First-principles data

crystal; space group; system; functional; remark; ΔE_sub [eV]
ZrMoS4; #187; substitutional Ti impurity at the Zr site, 1 in 4; DFT-LDA; doubtful: it includes the strain energy of another functional's geometry; 0.15